Computed values

With SevenNet-l3i5 (machine-learned potential), we obtain for α-ZrSi a VRH shear modulus G of 68.89 GPa, an isotropic Young's modulus in the Voigt–Reuss–Hill (VRH) scheme of 176.5 GPa, a polycrystalline Poisson's ratio ν (Hill average) of 0.281, a polycrystalline longitudinal elastic wave velocity v_l of 6.389 km s⁻¹, a shear sound speed (polycrystalline) of 3.525 km s⁻¹ and a Debye temperature (elastic) of 447.3 K.
Calculations on Zn2HfSiO6 (R3) with MS2 yield a calculated lowest direct band-gap energy E_dir of 3.871 eV.
With SevenNet-0+D3(BJ) (machine-learned potential), we obtain for HfS3 (P2_1/m) a volume per atom of 19.5 Å³ per atom.
With Stillinger-Weber (force field), we obtain for CdZnSe2 (P3m1) (at 2 GPa) a volume per atom of 24.3 Å³ per atom.
Calculations on 4H-Ag (P6_3/mmc) (+2.4% biaxial strain in the (0001) plane) with GFN1-xTB (tight binding) yield an energy relative to the unstrained structure of 7.509 meV per atom and a mean in-plane stress (negative in compression) of 2.651 GPa.
With MACE-MPA-0 (machine-learned potential), we obtain for TaNb3AsP3 (Pmm2) (-0.75% uniaxial strain along [100]) a volume per atom of 16.0 Å³ per atom.
With r2SCAN+rVV10, we obtain for Pb2TiFeO6 (P4/mmm) a calculated band-gap energy of 0.00 eV.
With rVV10, we obtain for Sn2SeTe3 (P3m1) a calculated density of 6.157 g/cm3, an avg. NN distance r_NN of 3.064 Å, a lattice parameter along the a axis of 4.192 Å, a c-axis lattice parameter of 24.79 Å and a mean bond length between the Sn site and its 6 nearest neighbours of 3.081 Å.